First-principles data

rutile titanium(IV) oxide, hydrogen interstitial defect (H_i), charge 0, spin 1/2, about C1 symmetry, nucleus: Ti with 6 O at 1.88 to 2.02 Å, 2.83 Å from the atom with the most spin by DD-PBE0 on HSE06 geometries (remark: not checked against measurements) => quadrupole coupling constant eQV_zz/h for titanium-47 24.3 MHz
β-trisilicon tetranitride, titanium-vacancy pair (Ti_Si–V_N), charge -3, spin 1, on the N site with 3 Si at a mean 1.74 Å, about Cs symmetry, nucleus: Ti with 3 N at 2.02 to 2.11 Å and 2 Si at 2.48 Å, part of the defect and with the most spin by HSE06 hybrid DFT (remark: not checked against measurements; the ground state is unsure) => quadrupole coupling constant eQV_zz/h for titanium-47 42.1 MHz, η_Q 0.71
tetragonal SrTiO3 (I4/mcm), vacancy of Ti, charge -3, spin 1/2, about C1 symmetry, nucleus: Ti with 6 O at 1.85 to 2.07 Å, 3.94 Å from the atom with the most spin by r2SCAN on HSE06 geometries (remark: this charge is never the stable one; some of the distortion may be the host's own) => quadrupole coupling constant eQV_zz/h for titanium-47 -8.13 MHz, site spin magnetisation (Voronoi-cell integration) -0.007 electrons